First-principles data

At the r2SCAN level, interstitial H at the asymmetric 52.2° grain boundary (3 -4 0)/(2 -11 10) (Σ75) in bcc Mo (site ranked 148 of 210 from the most stable by a learned potential, 0.67 solute atoms per nm²) (remark: not checked against measurements) shows a segregation energy from its most stable site in bulk Mo (negative if bound) of -0.17 eV.